With DFT (r2SCAN), we obtain for ordered Hf₂.₅Zr₀.₅S₄ (space group Pm) a density of 7.53 g/cm³, an energy above competing phases of 54 meV/atom, a cohesive energy of 6.08 eV/atom and a states at Fermi level of 0.31 per eV per atom. With DFT (r2SCAN), we obtain for LiScGeO4 (space group P4122) a density of 4.26 g/cm³, an energy above competing phases of 27 meV/atom and a cohesive energy of 5.65 eV/atom. With r²SCAN+U, we obtain for Mn₈TiSi₁₅O₄₀ (space group P1̄) a density of 4.06 g/cm³ and an energy above competing phases of 71 meV/atom. With DFT (r2SCAN), we obtain for Co2SiB2 (space group Cmmm) a density of 6.64 g/cm³, an energy above competing phases of 239 meV/atom, a cohesive energy of 5.37 eV/atom and a states at Fermi level of 0.40 per eV per atom. Calculations on La₃SbN (space group P6₃/mmc) with DFT (r2SCAN) yield a density of 7.01 g/cm³, a cohesive energy of 5.07 eV/atom and a states at Fermi level of 0.613 per eV per atom. Calculations on CoMnTe₂ (cobalt manganese telluride) (space group P3̄m1) with DFT (r2SCAN) yield a density of 7.15 g/cm³, an energy above competing phases of 107 meV/atom, a cohesive energy of 3.38 eV/atom and a states at Fermi level of 0.27 per eV per atom. Calculations on Ca₅CuV₃O₁₃ (calcium copper vanadium oxide) (space group P6₃/m) with DFT (r2SCAN) yield a density of 3.51 g/cm³, an energy above competing phases of -20 meV/atom and a cohesive energy of 5.89 eV/atom. Calculations on Ca2NF (space group I41/amd) with DFT (r2SCAN) yield a density of 3.07 g/cm³, an energy above competing phases of -71 meV/atom and a cohesive energy of 4.72 eV/atom. With DFT (r2SCAN), we obtain for Hf₂BN (space group Cmcm) a density of 12.91 g/cm³, an energy above competing phases of 63 meV/atom, a cohesive energy of 7.27 eV/atom and a states at Fermi level of 0.24 per eV per atom. With DFT (r2SCAN), we obtain for LiZnBeAlS₄ (space group Pc) a density of 2.70 g/cm³, an energy above competing phases of 19 meV/atom and a cohesive energy of 4.04 eV/atom. Calculations on Mo3CoGe8 (space group C2/m) with DFT (r2SCAN) yield a density of 8.60 g/cm³, an energy above competing phases of 177 meV/atom, a cohesive energy of 4.34 eV/atom and a states at Fermi level of 0.28 per eV per atom. Calculations on Si₃C₃H₄ (space group Imm2) with DFT (r2SCAN) yield a density of 1.90 g/cm³, an energy above competing phases of 51 meV/atom and a cohesive energy of 4.81 eV/atom. Calculations on NaTi₅O₄ (sodium titanium oxide) (space group P3̄m1) with r²SCAN+rVV10 yield a density of 4.78 g/cm³, an energy above competing phases of 27 meV/atom, a cohesive energy of 6.02 eV/atom and a states at Fermi level of 0.21 per eV per atom. With DFT (r2SCAN), we obtain for CuCd₂₆Se₂₆Br (space group F4̄3m) a density of 5.50 g/cm³, an energy above competing phases of 13 meV/atom and a cohesive energy of 2.57 eV/atom. Calculations on ScZr₂O₂ (scandium zirconium oxide) (space group P3̄m1) with DFT (r2SCAN) yield a density of 6.16 g/cm³, an energy above competing phases of 144 meV/atom, a cohesive energy of 6.61 eV/atom and a states at Fermi level of 0.66 per eV per atom. Calculations on KSc₃O₅ (potassium scandium oxide) (space group P6̄m2) with DFT (r2SCAN) yield a density of 3.59 g/cm³ and a cohesive energy of 6.41 eV/atom. Calculations on Ca₂SnSe₃ (calcium tin selenide) (space group C2/c) with DFT (r2SCAN) yield a density of 4.50 g/cm³, an energy above competing phases of 39 meV/atom and a cohesive energy of 4.16 eV/atom. With DFT (r2SCAN), we obtain for LuFeB₂ (lutetium iron boride) (space group Pnma) a density of 9.45 g/cm³, an energy above competing phases of 75 meV/atom, a cohesive energy of 5.85 eV/atom and a states at Fermi level of 0.28 per eV per atom. Calculations on CaY4Si3O13 (space group P-3) with r²SCAN+rVV10 yield a density of 4.49 g/cm³, an energy above competing phases of -26 meV/atom and a cohesive energy of 7.02 eV/atom. Calculations on Nb₅Cu₄Pb₅ intermetallic (space group Cmmm) with r²SCAN+U yield a density of 10.20 g/cm³ and a states at Fermi level of 0.48 per eV per atom. With DFT (r2SCAN), we obtain for MgPd₅Si (magnesium palladium silicide) (space group P4/mmm) a density of 9.09 g/cm³, an energy above competing phases of -1 meV/atom, a cohesive energy of 4.44 eV/atom and a states at Fermi level of 0.31 per eV per atom. With DFT (r2SCAN), we obtain for ordered Ga₀.₂₅Al₀.₇₅N (space group I4̄2m) a density of 4.03 g/cm³, an energy above competing phases of 19 meV/atom and a cohesive energy of 5.46 eV/atom. Calculations on actinium (space group Fm3̄m) with DFT (r2SCAN) yield a density of 8.14 g/cm³, an energy above competing phases of 18 meV/atom, a cohesive energy of 3.53 eV/atom and a states at Fermi level of 1.88 per eV per atom. In experiments on Ac (fcc, Fm-3m), the density is 10.07 g/cm³ (298 K, X-ray). Calculations on Tl₃Ag₇Zn₁₆Al₆Te₃₂ (space group Cm) (spin-restricted) with HSEsol yield a density of 5.85 g/cm³. With DFT (r2SCAN), we obtain for Ca4H5(NH)(NH2) (space group Cm) a density of 1.99 g/cm³, an energy above competing phases of 50 meV/atom and a cohesive energy of 3.29 eV/atom. With r²SCAN+rVV10, we obtain for BaCu2O4 (space group C2/m) a density of 5.07 g/cm³, an energy above competing phases of 42 meV/atom and a cohesive energy of 4.56 eV/atom. Calculations on CdS₂ (cadmium sulfide) (space group Pnnm) with DFT (r2SCAN) yield a density of 4.48 g/cm³ and a cohesive energy of 2.78 eV/atom. With DFT (r2SCAN), we obtain for AcW₄Mo₂N₉ (actinium tungsten molybdenum nitride) (space group Cm) a density of 10.51 g/cm³, an energy above competing phases of 93 meV/atom, a cohesive energy of 6.31 eV/atom and a states at Fermi level of 0.05 per eV per atom. With r²SCAN+D4, we obtain for TeSO₅ (space group P1̄) a density of 4.22 g/cm³ and an energy above competing phases of -18 meV/atom. Calculations on Pt₃Sn intermetallic (space group I4/mmm) with DFT (r2SCAN) yield a density of 17.84 g/cm³, an energy above competing phases of 105 meV/atom, a cohesive energy of 5.36 eV/atom and a states at Fermi level of 0.37 per eV per atom. With DFT (r2SCAN), we obtain for Y₃HfN₄ (yttrium hafnium nitride) (space group R3̄m) a density of 7.59 g/cm³, an energy above competing phases of 15 meV/atom, a cohesive energy of 6.70 eV/atom and a states at Fermi level of 0.15 per eV per atom. Calculations on Hg4Cd5ZnTe2S8 (space group C2) with r²SCAN+rVV10 yield a density of 6.15 g/cm³, an energy above competing phases of 45 meV/atom and a cohesive energy of 2.57 eV/atom.